GGA-PBE gives the (001) surface of NaSi2 (P4132) (film thickness 6.4 Å) a theoretical energy band gap of 0.21 eV.
HSE predicts that hexagonal-diamond germanium has a theoretical energy band gap of 0.39 eV.
HSE06@PBE gives the (100) surface of AlInN2 (Pmn21) (film thickness 8.2 Å) a theoretical energy band gap of 2.27 eV. Experimentally, Al0.5In0.5N (alloy, wurtzite, P63mc) has an optical gap of 2.56 eV (film, sputtered on sapphire, degenerate n-type 10^20-10^21 cm-3, Burstein-Moss shifted).
HSE03 predicts that the (11-20) surface of Be3CdS3Se (R3m) (film thickness 9.0 Å) has a theoretical energy band gap of 2.45 eV.
HSE06@PBE gives gallium telluride (R3m) (remark: doubtful: the step to a band edge, which was taken from another method's bands, may not hold here) a theoretical energy band gap of 0.57 eV. As measured, GaTe (layered, C2/m) has a band gap of 1.8 eV (0 K).
PBEsol+D3(BJ) gives Mg2Sr Laves phase a theoretical energy band gap of 0.00 eV.
HSE gives AlN4Sc2Y (C2/m) a theoretical energy band gap of 1.42 eV.
DFT-LDA predicts that the (010) surface of NbO5Ta (P21/m) (film thickness 5.8 Å) has a theoretical energy band gap of 2.13 eV.
GGA-PBE gives the (100) surface of Ba2Sb (I4/mmm) (film thickness 7.9 Å) a theoretical energy band gap of 0.00 eV.
r²SCAN predicts that IGZO (R3m) has a theoretical energy band gap of 1.77 eV. As measured, InGaZnO4 (phase not stated) has a band gap of 3.4 eV.
HSE gives Cu2LiS4V (P-42m) a theoretical energy band gap of 1.95 eV.
PBE0@PBE predicts that the (11-20) surface of Al2GaAs3 (P3m1) (6.0 Å film) has a theoretical energy band gap of 1.51 eV.
r²SCAN gives the (11-20) surface of AgCrS2 (R3m) (7.1 Å film) a theoretical energy band gap of 0.50 eV.
PBE0@PBE gives MgS2SeZn2 (P3m1) a theoretical energy band gap of 3.64 eV.
r²SCAN gives a film with its surfaces parallel to the (110) planes of ruthenium aluminide (thickness ≈ 11 Å, Ta substituted for the outermost Al) a theoretical energy band gap of 0.00 eV.
DFT-LDA predicts that a freestanding sheet of B2CTe (R3m) (1 ML) has a theoretical energy band gap of 0.00 eV.